First-principles data

Task: estimate the DFT-r2SCAN result for CuTa2W5 [Pm].
Answer: mean distance from the Cu site to its 8 nearest neighbours 2.751 Å